Calculations on Al1 Au2 Sn2 [Cmc2<sub>1</sub>, No. 36] with r²SCAN yield an electrons per atom (filled shells, Sn 5p) of 2.6 and a band centre from the Fermi level (filled shells, Sn 5p) of -3.11 eV.
With r2SCAN+rVV10, we obtain for C4H10I3NOPb [P212121] a mean electron effective mass of 1.10 m_e.
Calculations on Zn2VO(PO4)2 [I4cm] with r2SCAN+U yield an electrons per atom (filled shells, Zn 3d) of 9.9, a band centre from the valence band top (filled shells, Zn 3d) of -4.95 eV, an electrons per atom (filled shells, V 3d) of 3.0, a band centre from the valence band top (filled shells, V 3d) of -2.79 eV, an electrons per atom (filled shells, P 3p) of 1.0 and a band centre from the valence band top (filled shells, P 3p) of -6.30 eV.
With r2SCAN shifted to the HSE06 gap, we obtain for F8 Hg1 Li2 Sr1 [P-1, No. 2] a refractive index at 589 nm (at 49° from a) of 1.43, a refractive index at 589 nm (at 33° from b) of 2.30 and a refractive index at 589 nm (at 40° from c) of 3.53.